Simulation summary

crystal, space group, case, method, remark, result
β-Ga2O3, No. 12, "point defect Se_O, threefold (two octahedral Ga neighbors) O site, charge +2, Se relaxed off the site", r2SCAN + T-matrix, not checked against measurements; the defect's scattering is probably a little low; a charged defect's resonance can depend on the cell's size, lowest phonon resonance frequency (sharp or broad resonance) in the scattering phase shifts 2.2 THz
Cl:Si0.5Ge0.5(100)-(2×1) with both atoms of every dimer singly Cl-terminated, -, "N atom (in FN; bonded to F, and to Si and Ge of the surface) of reacted NF3 (split into FN (on Ge and Si), F (on Si) and F (on Ge)), coverage 0.82 per nm²", PBEsol ΔSCF on r2SCAN+rVV10 geometries, "not checked against measurements; one random arrangement of the alloy; other products may be lower; less sure, as electrons probably drifted into a level that the hole pulls down", ΔBE(N 1s) vs. gas-phase NF3 (reference N bonded to 3 F) -9.39 eV